First-principles data

Calculations on the (001) surface of Pd in Fm-3m (7.9 Å film) with DFT (PBE) yield a density of states within about 0.2 eV of the Fermi energy of 2.208 states/eV per atom.